Simulation summary

| Formula | Symmetry | Method | Remark | Calculated E_gap [eV] |
|---|---|---|---|---|
| monoclinic ordered Mg1.5Hg0.5OF2 | C2/m | r2SCAN | - | 4.31 |
| monoclinic Ca3 Er1 Li1 O5 | Cc | HSE06 | 4f levels left out | 5.63 |
| Ga16Al15Si2As31 | R3m | r2SCANh | - | 0.79 |
| cubic Mg2 Se4 Sn1 | Fd-3m | HSE06 | - | 0.43 |
| trigonal Cd1 H6 N2 O6 P2 | P3 | HSE06 | - | 6.21 |
| triclinic O12 V2 Y5 | P-1 | r2SCAN+U | - | 1.05 |
| rhombohedral Fe1 Ni1 Sb2 Ti1 Zr1 | R3m | HSE06 | - | 1.51 |
| tetragonal Lu1 Sb2 Sc1 | P4/mmm | r2SCAN+rVV10 | - | 0.00 |
| tetragonal Mg1 N31 Pm31 S1 | I4mm | HSE06 | 4f levels left out | 0.80 |
| monoclinic Ca1 In1 Na1 O4 Sr1 | P2/c | HSE06 | - | 4.27 |
| tetragonal Pd2 S4 Th1 | I4_1/a | G0W0 with spin-orbit coupling | - | 1.51 |
| monoclinic Cu1 Pd3 S1 | Cc | HSE06 | - | 0.00 |
| GaOF | Pmmn | G0W0 with spin-orbit coupling | - | 5.80 |
| Rb7Ga(BF4)Br7 | R3m | HSE06 | - | 4.81 |
| GdAgHg7Cd3Te4Se8 | P1 | HSE06 | - | 0.69 |
| cubic Au2 K6 O2 Pb1 | Fd-3m | HSE06 | - | 0.22 |